{"compound": "LaSn", "space_group": "P21/m, #11", "method": "BEEF-vdW", "calculated band gap [eV]": 0.00}
{"compound": "InAlAsBi", "space_group": "P2221", "system": "on the lattice of InAlAsSb", "method": "MN15-L", "remark": "doubtful: so small a gap may close between the k-points", "calculated band gap [eV]": 0.09}